Calculated properties

Within DFT (r2SCAN), orthorhombic perovskite LaInO3(121) is found to have a γ_surf of 1.16 J/m².

Within hybrid DFT (HSE06), La4Al2O9 [P21/c, no. 14] is found to have a calculated bandgap energy of 5.75 eV.

Within HSEsol, LiCu7In8Te16 [I-4, no. 82] is found to have a net magnetization of 0.00 Bohr magnetons per atom.

Within r2SCAN+rVV10, Hg8Cd15PtSe16S8 [P1, no. 1] is found to have a volume per atom of 27.1 Å^3/atom.

Within hybrid DFT (HSE06), Sn3O4 [P21/c, no. 14] is found to have a calculated direct band gap of 2.76 eV.

Within r2SCANh, LiCuTe [F-43m, no. 216] is found to have a net magnetization of 0.00 Bohr magnetons per atom.

Within RPBE, the (100) surface of Y3Ni6Zn2 [Im-3m] is found to have a ΔE_ads(OH) at the RPBE level of -1.92 eV.

K3TaSe4 [Pnma] was studied in r2SCAN+rVV10, where its calculated density equals 4.00 g/cm3, its E_compound − E_competing phases equals -157 meV/atom and its cohesive energy equals 4.06 eV per atom.

Nb2Be17(10-11) [R-3m, no. 166] was studied in DFT (r2SCAN), where its γ_surf equals 2.69 J/m².

La4As3Se [I4/mmm] was studied in r2SCAN+rVV10, where its G equals 44 GPa and its Young's modulus equals 111 GPa.

Y2CrSbO7 [Imma] was studied in hybrid DFT (HSE06), where its calculated bandgap energy equals 3.59 eV.

orthorhombic BeSiN2 [Pna21] was studied in DFT (r2SCAN), where its E_form equals -1.39 eV per atom.

β-SrCN2 was studied in DFT (r2SCAN), where its B0 equals 62 GPa.

CaPb15Se16 [Im-3m, no. 229] was studied in r2SCAN+rVV10, where its calculated density equals 7.95 g/cm3, its E_compound − E_competing phases equals 4 meV/atom and its cohesive energy equals 3.64 eV per atom.

ZnInAsTe(11-20) [R3m, no. 160] was studied in DFT (r2SCAN), where its ionization potential (IP) equals 5.26 eV.

Within r2SCAN+rVV10, Ni2BiS [Fmm2] (remark: with most of the surface rearranged) is found to have a weighted surface energy of the Wulff shape of 0.68 J/m², a dominant facet family's share of the equilibrium crystal shape (ECS) area of 25 %, an equilibrium morphology flatness of 1.132, a Wulff shape elongation of 1.01, a particle sphericity from the Wulff construction of 0.93 and an energy of formation of a 5 nm nanocrystal of -0.143 eV per atom.

Within DFT (r2SCAN), the (011) surface of Sr4SnN4 [P-1] is found to have a γ_surf of 0.86 J/m².

Cd2BeO3 [Cmc21, no. 36] (start: r²SCAN) was studied in G₀W₀@r2SCAN, where its smallest vertical quasi-particle gap at the G₀W₀ level with an r²SCAN reference equals 2.71 eV and its ΔEg (direct minus fundamental, G0W0 from r²SCAN) equals 0.30 eV.

La5Sb3 [P63/mcm, no. 193] was studied in r2SCAN+rVV10 (remark: another defect is cheaper), where its ΔE for the lowest-energy site swap of two unlike atoms equals 3.51 eV.

Within DFT (r2SCAN), KNaCdP2O7 [P21/c, no. 14] is found to have a Wulff shape elongation of 1.53, an equilibrium morphology flatness of 1.15, a dominant facet family's share of the equilibrium crystal shape (ECS) area of 37 %, a weighted surface energy of the Wulff shape of 0.483 J/m² and an energy of formation of a 5 nm nanocrystal of -2.231 eV per atom.

Within DFT (r2SCAN), the (10-17) surface of SrPbS2 [R-3m] is found to have a γ_surf of 0.37 J/m².

The (-111) surface of SrCa7Zn24O32 [P1] was studied in DFT (r2SCAN), where its γ_surf equals 0.80 J/m².

Within hybrid DFT (HSE06), KNdW2O8 [C2/m, no. 12] (remark: 4f levels left out) is found to have a calculated direct band gap of 5.18 eV.

CsAlTe2 [I4/mcm, no. 140] was studied in r2SCAN+rVV10, where its volume per atom equals 36.7 Å^3/atom.